Simulation summary

Q: What does hybrid DFT (HSE06) give for PdPtMnTe6 [P312]?
A: The mean density of states in a window of roughly ±0.2 eV centred on E_F is 0.281 states/eV per atom, the spin polarization near the Fermi level is 28.48 % and the highest spin magnetic moment among all atomic sites is 3.799 μ_B.

Task: estimate the DFT-PBEsol result for a freestanding sheet of SnZnSe2 (+1.2% biaxial strain in its plane).
Answer: computed band gap E_g 1.28 eV